{"compound": "NbWRh6", "space_group": "P-3m1", "method": "PET-OMat-S (machine-learned potential)", "softest optical mode frequency at q = 0 (negative if unstable) [cm^-1]": 81.32}
{"compound": "Sc2Ni4AlSi3", "space_group": "P-4m2", "method": "PET-OMat-S (machine-learned potential)", "softest optical mode frequency at q = 0 (negative if unstable) [cm^-1]": 95.76}
{"compound": "KNa5As2", "space_group": "Immm", "method": "BEEF-vdW", "softest optical mode frequency at q = 0 (negative if unstable) [cm^-1]": 34.97}
{"compound": "Hf2Ta3Si4", "space_group": "P2_1/c", "method": "PET-OMat-S (machine-learned potential)", "softest optical mode frequency at q = 0 (negative if unstable) [cm^-1]": 95.61}
{"compound": "Ga3AlSe2S2", "space_group": "P3m1", "method": "rev-vdW-DF2", "softest optical mode frequency at q = 0 (negative if unstable) [cm^-1]": 24.16}
{"compound": "distorted-rutile NbO2", "space_group": "I4_1/a", "system": "sheared by +3.6% between the [001] and [110] axes", "method": "HSE06", "softest optical mode frequency at q = 0 (negative if unstable) [cm^-1]": 75.74}
{"compound": "Sc2Ti2CrAl3", "space_group": "I-4m2", "method": "PET-OMat-S (machine-learned potential)", "softest optical mode frequency at q = 0 (negative if unstable) [cm^-1]": 99.42}
{"compound": "B2 WMo", "system": "under biaxial strain of +1% in the (001) plane", "method": "EAM (force field)", "softest optical mode frequency at q = 0 (negative if unstable) [cm^-1]": 187.8}
{"compound": "Mn2GeBr6", "space_group": "P-31m", "method": "rev-vdW-DF2", "softest optical mode frequency at q = 0 (negative if unstable) [cm^-1]": 49.43}
{"compound": "Ca2LuAu7P3", "space_group": "I-4m2", "method": "r2SCAN", "softest optical mode frequency at q = 0 (negative if unstable) [cm^-1]": -48.44}
{"compound": "CsNaZnS2", "space_group": "C2/c", "method": "MACE-MPA-0+D3(BJ) (machine-learned potential)", "softest optical mode frequency at q = 0 (negative if unstable) [cm^-1]": 22.96}
{"compound": "Ni4In5", "space_group": "I4/mmm", "method": "PBEsol", "softest optical mode frequency at q = 0 (negative if unstable) [cm^-1]": -73.45}
{"compound": "Zr3PbC", "space_group": "Cmcm", "method": "MACE-MPA-0 (machine-learned potential)", "softest optical mode frequency at q = 0 (negative if unstable) [cm^-1]": 59.36}
{"compound": "Sc3Ag2In", "space_group": "P4/mmm", "method": "PBEsol", "softest optical mode frequency at q = 0 (negative if unstable) [cm^-1]": 76.88}
{"compound": "Zr6GeSi", "space_group": "P-6m2", "method": "PET-OMAD-S (machine-learned potential)", "softest optical mode frequency at q = 0 (negative if unstable) [cm^-1]": 60.48}
{"compound": "Y2Mn2Ga2C", "space_group": "C2/m", "method": "PET-OMat-S (machine-learned potential)", "softest optical mode frequency at q = 0 (negative if unstable) [cm^-1]": 115.5}